Task: estimate the r2SCAN ΔSCF on r2SCAN+rVV10 geometries result for a surface Ga atom (bonded to 3 As, and to N of the adsorbate; 0.5 Å below the adsorbate-free surface's top heavy atom) beside intact adsorbed pyridine on bare In0.5Ga0.5As(110) (coverage 0.69 per nm²) (remark: its lab check passed, but had no case like this; the alloy is an ordered stand-in; its calibration, in a metal, may not carry over).
Answer: Ga 2p3/2 binding energy (referenced to the vacuum level of the adsorbate-free surface, calibrated to one measured line) 1121.83 eV

Task: estimate the HSE06 ΔSCF on r2SCAN+rVV10 geometries result for a surface Ga atom (bonded to 3 N, and to O of the adsorbate; 0.1 Å below the adsorbate-free surface's top heavy atom) beside intact adsorbed Mo(CO)6 on pristine GaN(10-10) (surface coverage 1.01 nm⁻²) (remark: its lab check passed, but had no case like this; its calibration, in a metal, may not carry over).
Answer: Ga 2p3/2 binding energy (referenced to the vacuum level of the adsorbate-free surface, calibrated to one measured line) 1122.00 eV